According to CCSD(T)//PBE0-D3(BJ), the gas-phase reaction TiBr4 → TiBr3 + Br has a bond strength as the dissociation enthalpy at T = 298 K of 316.0 kJ mol⁻¹.
According to PBE0-D3(BJ), the gas-phase reaction CrCp(CO)2(NO) → CrCp(CO)(NO) + CO (remark: this method missed its lab check; a ground state's spin is unsure) has a bond strength as the dissociation enthalpy at T = 298 K of 149.1 kJ mol⁻¹ and an entropy of reaction at 298 K and 1 bar of 176 J/(mol K).